{"formula": "amorphous SiO₂ with 4.1×10¹⁴ OH/cm²", "case": "reaction O-H* + Ru(acac)3 → O-Ru(acac)2* + Hacac (Ru(acac)3 = tris(acetylacetonato)ruthenium) at a full inhibitor layer of bis(dimethylamino)dimethylsilane (bound by SiMe2(NMe2)2 + H* → SiC4H12N* + C2H7N; 2.1 per nm²), in-plane cell area 1.45 nm², pressure of the gas 10 Pa", "xc": "transition-state theory on optB88-vdW//r²SCAN+rVV10", "remark": "not checked against measurements; crowded by its periodic images; one patch of a glass that a learned potential made; the slab has a lower form; with estimated vibrations", "Arrhenius activation energy of the reaction from the adsorbed state (250 °C) [eV]": 3.08, "log10 of the rate constant of the reaction from the adsorbed state in s⁻¹ (250 °C)": -19.2}
{"formula": "InGaZnO₄ in the amorphous state", "case": "Ga atom (bonded to 5 O; 2.31 Å from the defect) at interstitial H (charge -1; as a hydroxyl; nearest metals Zn at 2.3 Å, Ga at 2.3 Å, Ga at 2.5 Å, Ga at 2.6 Å and Zn at 2.9 Å)", "xc": "r2SCAN", "remark": "not checked against measurements; a learned potential made the glass; it may ionize in a larger cell; metals trap two of the electrons, and in HSE06 such forms are almost never as stable as charge +1; without the cell's charged background, about 0.2 eV higher per unit of positive charge; with the core hole its sign may differ", "initial-state Ga 1s binding-energy shift (relative to its element's mean in the defect-free film) [eV]": 0.08, "initial-state Ga 1s binding-energy shift (relative to the same atom without the defect) [eV]": 0.08}
{"formula": "the reaction Ru(acac)2* + O* → Ru(acac)* + CH3C(O)2CHC(CH3)O* on Ru(10-15)", "case": "acac: acetylacetonate", "xc": "optB88-vdW//rev-vdW-DF2", "remark": "this method puts whole depositions too far uphill", "reaction energy (each species adsorbed separately) [eV]": 0.43}
{"formula": "SiH₂OH* → SiHOH* + H* on Mo(321)", "xc": "rev-vdW-DF2", "remark": "not checked against measurements", "reaction energy (each species adsorbed separately) [eV]": -0.40}
{"formula": "Cl/Si(110)", "case": "reaction Ge2H6(g) + Cl* → GeH3* + GeH3Cl(g) (exchange with a surface group; the two bonds swap partners) at a surface Si atom, 1.25 nm² surface cell", "xc": "r²SCAN+rVV10", "remark": "includes the strain of a crowded layer", "length of the new Ge-Si bond in the product [Å]": 2.44}
{"formula": "hydroxylated (-111) face of monoclinic-phase HfO₂ bearing 2.3 terminal and 2.3 bridging OH groups per square nanometer", "case": "C atom (in C2H6HfO2; bonded to 3 H and O; C-O 1.40 Å) of the adsorbed product of the step O-H* + O-Hf(OMe)3* → (O)2Hf(OMe)2* + MeOH (earlier: Hf(OMe)4 monomer binds at O-H and loses OMe as MeOH), surface coverage 0.76 nm⁻²", "xc": "r²SCAN+rVV10", "remark": "the product may have lower forms", "bond length C-H [Å]": 1.09, "height above the adsorbate-free surface's top heavy atom [Å]": 3.6}